First-principles data

Q: What does r2SCAN+rVV10 give for the tetragonal Sn(110)/orthorhombic V₂B₃(111) interface?
A: The interface separation energy is 2.08 J/m^2, the shortest nearest-neighbour distance across the interface is 2.41 Å and the work function of Sn minus that of V₂B₃ is -0.274 eV.

Task: estimate the r2SCAN+rVV10 result for the tetragonal TiAlN₂(001) [rock salt (100)]/orthorhombic BiNbO₄(010) interface (remark: this method failed a lab check: work of separation).
Answer: interface separation energy 1.21 J/m^2

Task: estimate the r2SCAN+rVV10 result for the tetragonal Fe₂B(101)/cubic Cu(100) interface, lattice match 2.
Answer: interface separation energy 3.52 J/m^2, shortest nearest-neighbour distance across the interface 2.10 Å and work function of Fe₂B minus that of Cu -0.411 eV

Task: estimate the r2SCAN+rVV10 result for the tetragonal Bi₂OS₂(001)/orthorhombic CaCl₂(010) interface.
Answer: interface separation energy 0.340 J/m^2, shortest nearest-neighbour distance across the interface 3.01 Å and interfacial dipole -1.33 eV

Task: estimate the r2SCAN+rVV10 result for the rhombohedral Bi₂Se₃(0001)/orthorhombic K₂SO₄(100) interface.
Answer: interface separation energy 0.148 J/m^2, shortest nearest-neighbour distance across the interface 3.09 Å and interfacial dipole 0.323 eV

Task: estimate the r2SCAN+rVV10 result for I222 Ag2BaSnSe4(010) on R-3m KHoS2(0001).
Answer: interface separation energy 0.250 J/m^2, shortest nearest-neighbour distance across the interface 3.32 Å and interfacial dipole 2.13 eV

Task: estimate the r2SCAN+rVV10 result for CuPd(110)/LiNbO₃(112̄0) (lithium niobate type) (remark: this method failed a lab check: a work of adhesion's change between two substrates).
Answer: work of interfacial separation per unit area 0.990 J/m^2, work of adhesion Wad (at most 2γ_metal) 0.986 J/m^2 and contact angle θ 120 degrees

Task: estimate the r2SCAN+rVV10 result for the cubic VN(100)/tetragonal InGaP₂(001) [zincblende (100)] interface (remark: this method failed a lab check: work of separation).
Answer: interface separation energy 1.06 J/m^2